Fr2VS2 (Ibam) by r²SCAN+rVV10 => average net Bader charge per Fr atom 0.76 e, average net Bader charge per V atom 1.23 e, average net Bader charge per S atom -1.38 e
SeAtCl (P1) by r²SCAN+rVV10 => average net Bader charge per Se atom 0.17 e, average net Bader charge per At atom 0.29 e, average net Bader charge per Cl atom -0.46 e